DFT results

BiSb3O4Br4, antimony-site tin (site 2 of 2) in a sheet, 1 out of 6 by HSE03 → computed widest gap near the Fermi level 0.862 eV, computed gap between filled and empty levels 0.854 eV, net spin moment of the cell 1 μB, largest spin moment on one atom 0.173 μB
Al2InGa3P6 (Cm) by revPBE+D3(BJ) (remark: doubtful: the cell isn't fully relaxed) → volume 21 Å³ per atom
Ta2O5 (Cmmm), (110) surface, 7.3 Å film by MACE-MPA-0 (machine-learned potential) → surface energy 0.6 J/m²
TiRh (R-3m), (11-20) facet, 7.3 Å slab by AM05 → work function 3.4 eV
LaTa3O9 (C2/m) by r2SCAN meta-GGA (remark: doubtful: it includes the strain energy of another functional's geometry) → energy of formation -3.3 eV per atom
YInN2 (P4/mmm) by PW91 (remark: doubtful: it includes the strain energy of another functional's geometry) → energy of formation -0.7 eV per atom
SrPd2AsP (I4mm), neutral vacancy on the phosphorus sublattice, supercell size: 25 atoms by r2SCAN meta-GGA → mean outward shift of the defect site's first shell of neighbours 0.398 Å, largest shift of a host atom 0.512 Å
zirconium diselenide (P21/c), selenium-site nitrogen (4-fold site), 1 out of 16 by r2SCAN meta-GGA → lattice constant a 6.498 Å, lattice constant b 6.623 Å, lattice constant c 6.611 Å, mean distance from the doped site to its 4 nearest neighbours 2.291 Å, change in volume per atom -1.849 %
Ba2NaOsO6 (Fm-3m) by HSE06 hybrid DFT → largest spin moment on one atom 0.439 μB
ordered Hf0.5Ti0.5GeSi (F222), silicon-site tin, doped with 25% tin by DFT (PBE) → lattice constant a 5.151 Å, lattice constant b 8.817 Å, lattice constant c 9.015 Å, mean distance from the doped site to its 10 nearest neighbours 2.928 Å, change in volume per atom 5.564 %
C16 Al2Cu, (100) facet, 12.0 Å slab by r2SCAN meta-GGA → mean distance to the nearest neighbour 2.487 Å, distance between the film's outermost nuclei 10.50 Å, shortest distance between two atoms 2.406 Å
PtCuAl4 (I422) by DFT (PBEsol) → density of states within about 0.4 eV of the Fermi level 0.366 states/eV per atom